Computed values

| Formula | Case | Functional | Remark | Result |
|---|---|---|---|---|
| an isolated pair of neutral Kr and Mo atoms | lowest electronic state found, relative to the separate atoms | scalar-relativistic MP2 | not checked against measurements; less sure, as one determinant describes the pair poorly | interaction energy (2 Å apart) 4.432 eV |
| single gas-phase pair of neutral Sc and Cs atoms | lowest-energy state found, with respect to the isolated atoms | scalar-relativistic ωB97M-V | not checked against measurements | interaction energy (1.2 Å apart) 89.75 eV; interaction energy (1.3 Å apart) 63.85 eV; interaction energy (1.4 Å apart) 45.68 eV; interaction energy (1.5 Å apart) 32.42 eV; interaction energy (1.6 Å apart) 23.13 eV; interaction energy (1.8 Å apart) 11.73 eV |
| single gas-phase pair of neutral Zr and Cs atoms | lowest-energy state found, with respect to the isolated atoms | scalar-relativistic MP2 | not checked against measurements | interaction energy (1.4 Å apart) 64.03 eV; interaction energy (1.5 Å apart) 44.19 eV; interaction energy (1.6 Å apart) 30.62 eV; interaction energy (1.8 Å apart) 14.37 eV; interaction energy (2 Å apart) 6.529 eV; interaction energy (2.8 Å apart) 0.107 eV |
| single gas-phase pair of neutral Cr and Ga atoms | lowest-energy state found, with respect to the isolated atoms | scalar-relativistic r2SCAN | not checked against measurements | interaction energy (0.25 Å apart) 7993.4 eV; interaction energy (0.3 Å apart) 5181.5 eV; interaction energy (0.35 Å apart) 3552.4 eV; interaction energy (0.4 Å apart) 2503.6 eV; interaction energy (0.45 Å apart) 1728.3 eV; interaction energy (0.5 Å apart) 1218.1 eV |
| single gas-phase pair of neutral Be and Cu atoms | lowest-energy state found, with respect to the isolated atoms | scalar-relativistic CCSD(T) | not checked against measurements | interaction energy (0.8 Å apart) 48.43 eV; interaction energy (0.9 Å apart) 29.37 eV; interaction energy (1 Å apart) 18.38 eV; interaction energy (1.1 Å apart) 11.68 eV; interaction energy (1.2 Å apart) 7.343 eV; interaction energy (1.3 Å apart) 4.421 eV |
| single gas-phase pair of neutral Pt and Hg atoms | lowest-energy state found, with respect to the isolated atoms | scalar-relativistic r2SCAN | not checked against measurements; lacks spin-orbit coupling, which matters here | interaction energy (2 Å apart) 2.556 eV; interaction energy (2.2 Å apart) 0.019 eV; interaction energy (2.4 Å apart) -0.773 eV |
| single gas-phase pair of neutral K and Ga atoms | lowest-energy state found, with respect to the isolated atoms | scalar-relativistic ωB97M-V | not checked against measurements | interaction energy (0.5 Å apart) 1124.9 eV; interaction energy (0.6 Å apart) 601.7 eV; interaction energy (0.7 Å apart) 349.1 eV; interaction energy (0.8 Å apart) 218.3 eV; interaction energy (0.9 Å apart) 143.5 eV; interaction energy (1 Å apart) 96.39 eV |
| single gas-phase pair of neutral Li and Mo atoms | lowest-energy state found, with respect to the isolated atoms | scalar-relativistic ωB97M-V | not checked against measurements | interaction energy (1.4 Å apart) 5.716 eV; interaction energy (1.5 Å apart) 4.454 eV; interaction energy (1.6 Å apart) 3.045 eV; interaction energy (1.8 Å apart) 1.130 eV; interaction energy (2 Å apart) -0.006 eV; interaction energy (2.2 Å apart) -0.651 eV |
| single gas-phase pair of neutral N and Ga atoms | lowest-energy state found, with respect to the isolated atoms | scalar-relativistic LDA | not checked against measurements | interaction energy (0.4 Å apart) 855.9 eV; interaction energy (0.45 Å apart) 599.2 eV; interaction energy (0.5 Å apart) 427.4 eV; interaction energy (0.6 Å apart) 230.4 eV; interaction energy (0.7 Å apart) 132.2 eV; interaction energy (0.8 Å apart) 78.62 eV |
| single gas-phase pair of neutral Cd and Te atoms | lowest-energy state found, with respect to the isolated atoms | scalar-relativistic LDA | not checked against measurements | interaction energy (0.8 Å apart) 697.8 eV; interaction energy (0.9 Å apart) 444.7 eV; interaction energy (1 Å apart) 281.7 eV; interaction energy (1.1 Å apart) 178.0 eV; interaction energy (1.2 Å apart) 112.9 eV; interaction energy (1.3 Å apart) 72.04 eV |
| single gas-phase pair of neutral K and Br atoms | lowest-energy state found, with respect to the isolated atoms | scalar-relativistic ωB97M-V | not checked against measurements | interaction energy (0.5 Å apart) 1248.0 eV; interaction energy (0.6 Å apart) 704.7 eV; interaction energy (0.7 Å apart) 437.1 eV; interaction energy (0.8 Å apart) 286.7 eV; interaction energy (0.9 Å apart) 192.1 eV; interaction energy (1 Å apart) 129.1 eV |
| single gas-phase pair of neutral Br and W atoms | lowest-energy state found, with respect to the isolated atoms | scalar-relativistic r2SCAN | not checked against measurements | interaction energy (0.35 Å apart) 8844.3 eV; interaction energy (0.4 Å apart) 6039.9 eV; interaction energy (0.45 Å apart) 4258.9 eV; interaction energy (0.5 Å apart) 3054.9 eV; interaction energy (0.6 Å apart) 1597.3 eV; interaction energy (0.7 Å apart) 891.0 eV |